Simulation summary

According to PBEsol, Mo substituting for In in φ-AgIn2 (I4/mcm) (1 in 16) has an energy of substitution of 2.6 eV.